Task: estimate the r2SCAN+rVV10 result for the etch step (*Si)2SiCl2 + Cl2(g) → (*Si)SiCl3 + *SiCl (Cl2 breaking the Si-Si back bond; once the site has reacted with 1 Cl2) on Si(100)-(2×1), with one Cl on each dimer atom (1.18 nm² cell) (remark: this method missed its lab check on barriers; a lower path may exist; includes the strain of a crowded layer).
Answer: reaction barrier with respect to the adsorbed reactant 0.63 eV, ΔETS (relative to the separated reactants) 0.41 eV, Ea,rev 3.17 eV and overall activation energy, taken as the largest climb from any state to a later one 0.63 eV

Q: What does rev-vdW-DF2//r2SCAN+rVV10 give for the etch step (*O)2SiF2 + COF2(g) → (*O)SiF3 + *OCOF (COF2 breaking the Si-O back bond) on a-SiO2 with F at an areal density of 4.1 × 10¹⁴ cm⁻² (at the Si atom initially bonded to two F (1.56, 1.58 Å) and two O (1.60, 1.61 Å), 1.61 Å bond cleaved, 1.45 nm² surface cell) (remark: r2SCAN+rVV10 missed its lab check on barriers; one patch of a glass that a learned potential made; one site of one small amorphous model; the surface is metastable, as it has a lower form)?
A: The reaction barrier measured from the adsorbed initial state is 1.66 eV, the ΔETS vs. isolated reactants is 1.36 eV, the activation energy of the reverse reaction is 1.45 eV and the effective barrier (largest energy rise from an earlier to a later state along the pathway) is 1.66 eV.

Q: What does rev-vdW-DF2//r2SCAN+rVV10 give for the reaction Cl* + H* → HCl(g) (recombinative desorption) at the two atoms of one dimer (Ge-Cl and Ge-H) on Si(001)-(2×1):H surface, apart from the reacting sites (2.36 nm² surface cell) (remark: r2SCAN+rVV10 missed its lab check on barriers; no saddle was found)?
A: The Ea is 1.89 eV.

Task: estimate the HSE06-D3(BJ)//r2SCAN+rVV10 with a CCSD(T) cluster correction result for the reaction N-SiH2Cl* + NH2 → N-SiHCl* + NH3 (hydrogen abstraction by a radical; following N-H* + SiH2Cl2 → N-SiH2Cl* + HCl; the grafted Si is bonded to one NH of the surface) on β-Si3N4(0001) with NH2 at 6.0 × 10¹⁴ cm⁻² and NH at 6.0 × 10¹⁴ cm⁻² (1.50 nm² supercell) (remark: not checked against measurements).
Answer: ΔE‡ relative to the adsorbed reactants 0.27 eV, ΔETS (vs. separated reactants) 0.07 eV, reverse barrier from the adsorbed products 1.02 eV and overall barrier Eb (biggest climb from any state to a downstream state, up to and including desorption) 0.27 eV